First-principles data

β-sodium disulphide by r²SCAN shifted to the HSE06 gap => refractive index at 589 nm (across c) 1.90, refractive index at 589 nm (along c) 2.36